Calculated properties

Formula & Space group & Case & Method & Remark & Result \\
\hline
orthorhombic Sn$_5$STe$_4$ & Imm2 & +3% biaxial strain in the (100) plane, other dimensions held & N12 & - & energy relative to the unstrained cell 10.64 meV/atom; mean in-plane stress, positive in tension 1.646 GPa \\
trigonal TiSn$_3$SSe$_7$ & P3m1 & +1.5% biaxial strain in the (0001) plane & PET-MAD-S 1.6+D3(BJ) (machine-learned potential) & - & energy relative to the unstrained cell 4.647 meV/atom; mean in-plane stress, positive in tension 1.951 GPa \\
tetragonal CdHg$_3$Te$_4$ & I$\bar{4}$2m & -1% biaxial strain in the (100) plane & DFT-PBEsol & - & energy relative to the unstrained cell 0.802 meV/atom; mean in-plane stress, positive in tension -0.388 GPa \\
tetragonal Ta$_7$Mo & I4/mmm & +1.5% biaxial strain in the (001) plane & TM & doubtful & energy relative to the unstrained cell 5.547 meV/atom \\
Cd7ZnSeTe7 & R3m & -2% biaxial strain in the (0001) plane & DFT-PBEsol & - & energy relative to the unstrained cell 6.423 meV/atom; mean in-plane stress, positive in tension -1.555 GPa \\
Al5InP2As4 & P3m1 & +2% uniaxial strain along [1-100], other dimensions held & GFN1-xTB (tight binding) & - & energy relative to the unstrained cell 2.758 meV/atom; uniaxial stress, positive in tension 1.956 GPa \\
cubic Ag$_{15}$P$_4$S$_{16}$Cl$_3$ & I$\bar{4}$3d & +3% biaxial strain in the (110) plane & DFT-PBEsol & doubtful: the cells may differ in a second way, such as a distortion that only some of them made, so their differences needn't come from the stated change & energy relative to the unstrained cell 3.201 meV/atom; mean in-plane stress, positive in tension 1.633 GPa \\
triclinic ZnCd$_4$S$_4$Se & P1 & -1% uniaxial strain along [010] & DFT-PBEsol & - & energy relative to the unstrained cell 0.490 meV/atom; uniaxial stress, positive in tension -0.546 GPa \\
trigonal MgCdZn$_4$O$_6$ & P3 & -3% biaxial strain in the (0001) plane & DFT-r2SCAN & - & energy relative to the unstrained cell 14.81 meV/atom; mean in-plane stress, positive in tension -6.244 GPa \\
tetragonal Ti$_4$Mn$_3$Fe & P4/mmm & +3% biaxial strain in the (100) plane & DFT-r2SCAN & doubtful & energy relative to the unstrained cell 26.28 meV/atom \\
chalcopyrite ZnSiP2 & I-42d & +1.6% biaxial strain in the (001) plane & PET-OMat-S+D3(BJ) (machine-learned potential) & - & energy relative to the unstrained cell 4.227 meV/atom; mean in-plane stress, positive in tension 2.174 GPa \\
orthorhombic Pd$_{10}$CdGaAs$_2$ & Pmmm & -1% biaxial strain in the (100) plane & PET-OMAD-S (machine-learned potential) & - & energy relative to the unstrained cell 1.854 meV/atom; mean in-plane stress, positive in tension -1.980 GPa \\